Calculated properties

We ran r2SCAN on orthorhombic ZnBi<sub>2</sub>F<sub>11</sub> (Ibam) and found that its mean atomic volume is 14.8 Å3/atom.
When monoclinic Cr<sub>2</sub>CoSe<sub>3</sub>S (Cm) is calculated with r2SCAN, the mean atomic volume is 18.4 Å3/atom.
When tetragonal Ga<sub>2</sub>InCa<sub>5</sub> (I4/mcm) is calculated with r2SCAN, the mean atomic volume is 30.4 Å3/atom.
When rhombohedral La<sub>8</sub>P<sub>3</sub>SeS<sub>4</sub> (R-3m) is calculated with r2SCAN+rVV10, the mean atomic volume is 26.5 Å3/atom.
We ran r2SCAN on rhombohedral Ir<sub>2</sub>RhLa (R-3m) and found that its mean atomic volume is 18.4 Å3/atom.
We ran r2SCAN+U on orthorhombic Ti<sub>2</sub>Mn<sub>2</sub>RbO<sub>7</sub> (Imm2) and found that its mean atomic volume is 13.1 Å3/atom.
When reznitskyite (VMgCaO<sub>4</sub>F) is calculated with r2SCAN, the mean atomic volume is 12.3 Å3/atom.
When tetragonal Ga<sub>3</sub>Rh<sub>4</sub>Fe (P4/mmm) is calculated with r2SCAN, the mean atomic volume is 13.4 Å3/atom.
We ran r2SCAN+rVV10 on rhombohedral LaCaAsSe (R3m) and found that its mean atomic volume is 28.0 Å3/atom.
We ran r2SCAN on CeInOSe2 (P4/nmm) and found that its mean atomic volume is 22.0 Å3/atom.
When MnZn8 (I4/mmm) is calculated with r2SCAN, the mean atomic volume is 14.1 Å3/atom.
When tetragonal Mg<sub>2</sub>CaSi<sub>2</sub> (I4/mmm) is calculated with r2SCAN, the mean atomic volume is 21.4 Å3/atom.